| Crystal | Case | Functional | Remark | Zn 2p XPS binding energy shift vs. the mean over Zn atoms in the defect-free film [eV] |
|---|---|---|---|---|
| InGaZnO$_4$ in the amorphous state | Zn atom (neighbours O at 1.92, 1.94, 2.02 and 2.03 Å; nearest metal Ga at 3.06 Å; 2.67 Å from the defect) at interstitial H (charge +1; as a hydroxyl; nearest metals Zn at 2.5 Å, Zn at 2.5 Å, In at 2.6 Å, Zn at 2.7 Å and Ga at 3.1 Å) | r²SCAN ΔSCF | not checked against measurements; a learned potential made the glass; includes a lasting rearrangement of the glass; without the cell's charged background, about 0.2 eV higher per unit of positive charge | -0.43 |